formula	space group	functional	result
MgTe	F-43m	r²SCAN	shear modulus (Hill average) 13.62 GPa; Young's modulus (Hill average) 36.49 GPa; energy relative to the wurtzite structure 1.00 meV/atom
ZrSn2Si3O12	P1	SevenNet-l3i5+D3(BJ) (machine-learned potential)	shear modulus (Hill average) 24.45 GPa; Young's modulus (Hill average) 58.57 GPa; Poisson's ratio (Hill average) 0.198; longitudinal speed of sound in a polycrystal 4.137 km/s; transverse speed of sound in a polycrystal 2.540 km/s; elastic Debye temperature 340.5 K